Simulation summary

crystal & space group & functional & zero-point shift of the gap at a fixed lattice, with r2SCAN's phonons [meV] & shift of the gap at 300 K at a fixed lattice, with r2SCAN's phonons [meV] \\
\hline
wolframite-type scandium orthoniobate & P2/c, no. 13 & r2SCAN's harmonic phonons & -584 & -673 \\
Ca2 N8 Si5 & Cc, no. 9 & r2SCAN's harmonic phonons & -451 & -536 \\